Simulation summary

Formula  Case  Method  Remark  Result
the gas-phase oxidative addition Ir(EtCp)(CO) + SiH2Cl2 → IrH(SiHCl2)(EtCp)(CO)  -  PBE0-D3(BJ)//ωB97X-D3(BJ)  the same calculation in ωB97M-V missed its lab check on activation energies; part of the path wasn't followed, so the barrier may be higher; a lower saddle may exist; strong spin-orbit coupling is left out  ΔH‡(298 K) for the triplet path, referenced to separated reactants -24.4 kJ mol⁻¹
Rh(hfac)(CO) + HCl → RhH(hfac)Cl(CO) (gas phase, oxidative addition)  hfac: hexafluoroacetylacetonate  PBE0-D3(BJ)//ωB97X-D3(BJ)  the same calculation in ωB97M-V missed its lab check on activation energies  enthalpy of the singlet transition state for step 1 of 2 relative to the separated reactants at 298 K -75.5 kJ mol⁻¹
gas-phase ligand-exchange reaction WOF4 + BCl3 → WOClF3 + BCl2F  -  CCSD(T)//ωB97X-D3(BJ)  not checked against measurements; its basis overbinds saddles with such heavy atoms, so the barrier is probably too low  enthalpy of the singlet transition state for step 2 of 2 relative to the separated reactants at 298 K 14.6 kJ mol⁻¹
the gas-phase ligand exchange ReF6 + AlH3 → ReHF5 + AlH2F  -  PBE0-D3(BJ)//ωB97X-D3(BJ)  not checked against measurements; strong spin-orbit coupling is left out  H(TS) − H(separated reactants) at 298 K, doublet path, step 1 of 2 -7.7 kJ mol⁻¹
gas-phase ligand metathesis Ta(N(CH3)2)5 + SiH2Cl2 ⟶ Ta(N(CH3)2)4Cl + SiH2ClN(CH3)2  -  PW6B95-D3(BJ)//ωB97X-D3(BJ)  not checked against measurements  enthalpy of the singlet transition state for step 1 of 2 relative to the separated reactants at 298 K 1.0 kJ mol⁻¹
gas-phase ligand-exchange reaction Co(CH2CHCH2)(CO)3 + Al(C2H5)3 → Co(C2H5)(CO)3 + Al(CH2CHCH2)(C2H5)2  -  PW6B95-D3(BJ)//ωB97X-D3(BJ)  not checked against measurements; a lower saddle may exist  enthalpy of the singlet transition state for step 1 of 2 relative to the separated reactants at 298 K 41.8 kJ mol⁻¹
gas-phase ligand-exchange reaction BBr3 + AlI3 → BBr2I + AlBrI2  -  r²SCAN-D4//ωB97X-D3(BJ)  not checked against measurements  enthalpy of the singlet transition state for step 1 of 2 relative to the separated reactants at 298 K -13.5 kJ mol⁻¹
gas-phase protolysis Pt(CH3)2CpI + HI → Pt(CH3)CpI2 + CH4  -  PBE0-D3(BJ)//ωB97X-D3(BJ)  the same calculation in ωB97M-V missed its lab check on activation energies  enthalpy of the singlet transition state for step 2 of 2 relative to the separated reactants at 298 K 88.3 kJ mol⁻¹
gas-phase ligand-exchange reaction WOF4 + SiCl4 → WOClF3 + SiCl3F  -  ωB97M-V//ωB97X-D3(BJ)  not checked against measurements; part of the path wasn't followed, so the barrier may be higher  ΔH‡ (298 K, singlet, vs. separated reactants) 67.4 kJ mol⁻¹
gas-phase ligand-exchange reaction InCl3 + BBr3 → InBrCl2 + BBr2Cl  -  PBE0-D3(BJ)//ωB97X-D3(BJ)  not checked against measurements  enthalpy of the singlet transition state for step 2 of 2 relative to the separated reactants at 298 K -40.3 kJ mol⁻¹
gas-phase oxidative addition TaHCp2 + GeH4 → TaH2(GeH3)Cp2  -  PW6B95-D3(BJ)//ωB97X-D3(BJ)  the same calculation in ωB97M-V missed its lab check on activation energies; DFT didn't confirm the whole path; strong spin-orbit coupling is left out  enthalpy of the transition state at 298 K relative to the separated reactants for step 1 of 2 on the triplet pathway 84.2 kJ mol⁻¹
gas-phase silylation reaction W(CH3)6 + Si2H6 → W(SiH3)(CH3)5 + SiH3CH3  -  r²SCAN-D4//ωB97X-D3(BJ)  not checked against measurements; part of the path wasn't followed, so the barrier may be higher  ΔH‡ (298 K, singlet, vs. separated reactants) 139.2 kJ mol⁻¹
gas-phase ligand-exchange reaction MoOF4 + BCl3 → MoOClF3 + BCl2F  -  ωB97M-V//ωB97X-D3(BJ)  not checked against measurements  enthalpy of the singlet transition state for step 2 of 2 relative to the separated reactants at 298 K 9.5 kJ mol⁻¹
gas-phase oxidative-addition pathway from MoI4 + N2H4 to Mo(NH2)2I4  -  ωB97M-V//ωB97X-D3(BJ)  this method missed its lab check on activation energies; a lower saddle may exist  enthalpy of the transition state at 298 K relative to the separated reactants for step 2 of 2 on the triplet pathway 78.2 kJ mol⁻¹
the gas-phase reaction Ru(C2H5)Cp(CO)2 + Si(OH)(OSiH3)3 → Ru(C2H5)(OH)(CO)2 + Si(OSiH3)3(cyclo[CHCHCHCHCH])  second reactant: a molecular model of a lone silanol; surface modeled: silica  PBE0-D3(BJ)//ωB97X-D3(BJ)  not checked against measurements; another of the model's groups binds in the highest saddle, which may lie too low  enthalpy of the singlet transition state for step 1 of 2 relative to the separated reactants at 298 K 149.2 kJ mol⁻¹
gas-phase addition of BH3 onto Nb((CH3)3CN)(N(CH3)2)3, yielding the adduct NbH(BH2NC(CH3)3)(N(CH3)2)3  -  PBE0-D3(BJ)//ωB97X-D3(BJ)  not checked against measurements; part of the path wasn't followed, so the barrier may be higher; a lower saddle may exist  enthalpy of the singlet transition state for step 2 of 2 relative to the separated reactants at 298 K -97.1 kJ mol⁻¹
the gas-phase ligand exchange PtH(CH3)(cod) + AlH3 → PtH2(cod) + AlH2(CH3)  cod: 1,5-cyclooctadiene  r²SCAN-D4//ωB97X-D3(BJ)  not checked against measurements; one step's saddle wasn't found in DFT  enthalpy of the singlet transition state for step 1 of 2 relative to the separated reactants at 298 K -67.9 kJ mol⁻¹
gas-phase ligand exchange Rh(Me-amd)(CO)2 + AlCl3 → RhCl(CO)2 + Al(Me-amd)Cl2  Me-amd: N,N'-dimethylacetamidinate  PBE0-D3(BJ)//ωB97X-D3(BJ)  not checked against measurements  enthalpy of the singlet transition state for step 1 of 2 relative to the separated reactants at 298 K -146.7 kJ mol⁻¹
the gas-phase oxidative addition IrCl3 + SiH2Cl2 → IrH(SiHCl2)Cl3  -  ωB97M-V//ωB97X-D3(BJ)  this method missed its lab check on activation energies; strong spin-orbit coupling is left out  enthalpy of the transition state at 298 K relative to the separated reactants for step 1 of 2 on the triplet pathway -40.7 kJ mol⁻¹
gas-phase oxidative-addition pathway from RhCl(PF3) + GeH4 to RhH(GeH3)Cl(PF3)  -  r²SCAN-D4//ωB97X-D3(BJ)  the same calculation in ωB97M-V missed its lab check on activation energies; a lower saddle may exist  enthalpy of the transition state at 298 K relative to the separated reactants for step 2 of 2 on the triplet pathway -5.0 kJ mol⁻¹
gas-phase insertion reaction of GeH2 with TiI4 giving Ti(GeH2I)I3  -  PBE0-D3(BJ)//ωB97X-D3(BJ)  the same calculation in ωB97M-V missed its lab check on activation energies  enthalpy of the singlet transition state for step 2 of 2 relative to the separated reactants at 298 K -129.4 kJ mol⁻¹
protonolysis reaction PtF6 + CH3CH(CH3)OH → Pt(CH3CH(CH3)O)F5 + HF in the gas phase  -  PBE0-D3(BJ)//ωB97X-D3(BJ)  the same calculation in ωB97M-V missed its lab check on activation energies; DFT didn't confirm the whole path; strong spin-orbit coupling is left out  enthalpy of the transition state at 298 K relative to the separated reactants for step 2 of 2 on the triplet pathway -31.8 kJ mol⁻¹
gas-phase ligand exchange MoH2(EtCp)2 + AlH3 → MoH3(EtCp) + AlH2(EtCp)  -  PW6B95-D3(BJ)//ωB97X-D3(BJ)  not checked against measurements  enthalpy of the singlet transition state for step 1 of 2 relative to the separated reactants at 298 K 72.1 kJ mol⁻¹
the gas-phase oxidative addition Ru(acac)2(CO) + HI → RuH(acac)2I(CO)  acac: acetylacetonate  PW6B95-D3(BJ)//ωB97X-D3(BJ)  the same calculation in ωB97M-V missed its lab check on activation energies  enthalpy of the singlet transition state for step 2 of 2 relative to the separated reactants at 298 K 20.4 kJ mol⁻¹